Computed values

Q: What does r2SCAN meta-GGA give for BiInPd5 (P4/mmm, #123)?
A: The enthalpy of formation is -0.39 eV atom⁻¹.

Task: estimate the r2SCAN meta-GGA result for Hf6BP2 (P-62m, #189).
Answer: enthalpy of formation -0.90 eV atom⁻¹

Task: estimate the r2SCAN meta-GGA result for CaZrPt (P4/nmm).
Answer: enthalpy of formation -0.82 eV atom⁻¹

Q: What does r2SCAN meta-GGA give for AlAgSc (P-62m, #189)?
A: The enthalpy of formation is -0.38 eV atom⁻¹.

Task: estimate the r2SCAN+rVV10 result for CePb2Cs3S6 (C2/m, #12).
Answer: enthalpy of formation -1.30 eV atom⁻¹

Q: What does r2SCAN meta-GGA give for Al6CuCa (P4/mmm, #123)?
A: The enthalpy of formation is -0.21 eV atom⁻¹.

Q: What does r2SCAN meta-GGA give for Cr5Te6Se2 (C2/m, #12)?
A: The enthalpy of formation is -0.53 eV atom⁻¹.

Q: What does r2SCAN meta-GGA give for Sn7Cu2Ba3 (Cmmm, #65)?
A: The enthalpy of formation is -0.43 eV atom⁻¹.

Task: estimate the r2SCAN+rVV10 result for CsBeScSe3 (Cmcm).
Answer: enthalpy of formation -1.59 eV atom⁻¹

Task: estimate the r2SCAN meta-GGA result for TiAg2Te3O12 (C2/m, #12).
Answer: enthalpy of formation -1.24 eV atom⁻¹

Task: estimate the r2SCAN+rVV10 result for PuTlLiSe3 (Cmcm, #63).
Answer: enthalpy of formation -1.26 eV atom⁻¹

Q: What does r2SCAN+rVV10 give for YGdH2I4 (P-6m2, #187)?
A: The enthalpy of formation is -1.39 eV atom⁻¹.

Q: What does r2SCAN meta-GGA give for ScPd2ZnGa2 (P-3m1)?
A: The enthalpy of formation is -0.64 eV atom⁻¹.

Q: What does r2SCAN meta-GGA give for RhNi3Y2 (R-3m, #166)?
A: The enthalpy of formation is -0.49 eV atom⁻¹.

Q: What does r2SCAN+rVV10 give for PrGdH2Br4 (P-6m2)?
A: The enthalpy of formation is -1.74 eV atom⁻¹.

Task: estimate the r2SCAN meta-GGA result for InSc3O (Imma, #74).
Answer: enthalpy of formation -1.55 eV atom⁻¹

Q: What does r2SCAN meta-GGA give for Al3Zn2La3 (Cmcm, #63)?
A: The enthalpy of formation is -0.46 eV atom⁻¹.

Q: What does r2SCAN meta-GGA give for ZnCoFe2N (P4/mmm, #123)?
A: The enthalpy of formation is -0.07 eV atom⁻¹.

Task: estimate the r2SCAN meta-GGA result for SnSr (Pnma, #62).
Answer: enthalpy of formation -0.78 eV atom⁻¹

Q: What does r2SCAN meta-GGA give for holmium hydride oxide (F-43m, #216)?
A: The enthalpy of formation is -2.55 eV atom⁻¹.

Task: estimate the r2SCAN meta-GGA result for Zr2CrCaN4 (Cmcm, #63).
Answer: enthalpy of formation -1.45 eV atom⁻¹

Q: What does r2SCAN+U give for RbNpS2O8 (P2_1/c, #14)?
A: The enthalpy of formation is -2.29 eV atom⁻¹.

Q: What does r2SCAN meta-GGA give for CaScZn10 (Pmmm)?
A: The enthalpy of formation is -0.26 eV atom⁻¹.

Q: What does r2SCAN+rVV10 give for C18H16N2S4 (P2_1/c, #14)?
A: The enthalpy of formation is 0.00 eV atom⁻¹.